According to HSE06+D3(BJ), TaNbMoS5Se [P1] has a volume per atom of 18 A^3/atom. According to optB88-vdW, InGa2TeSSe [Cm] (remark: doubtful: it includes the strain energy of another functional's geometry) has an E_f of -0.5 eV per atom. At the r2SCAN level, a Pb-for-Al substitution (PbAl) in GaAlNP [P-4m2] (1 of 8 replaced) shows a N(E) within ~0.4 eV of EF of 0.063 states/eV per atom. At the HSE06+D3(BJ) level, ZrPtS3Se [P3m1] shows a calculated band gap of 0.9 eV.